Ca2Mo3O8 (P-1), temp. 300 K / r2SCAN+U / phonon thermal conductivity in the a direction inside one 100 nm grain 4.8 W m⁻¹ K⁻¹ / lattice contribution to the thermal conductivity along b within one grain of size 100 nm 6.7 W m⁻¹ K⁻¹ / lattice thermal conductivity along the c axis within a single 100 nm grain 4.5 W m⁻¹ K⁻¹
kalicinite (KHCO3) / r2SCAN+rVV10 / mean phonon frequency ⟨ω⟩ for K atoms 137 cm^-1 / mean phonon frequency ⟨ω⟩ for H atoms 1679 cm^-1 / mean phonon frequency ⟨ω⟩ for C atoms 999 cm^-1 / mean phonon frequency ⟨ω⟩ for O atoms 494 cm^-1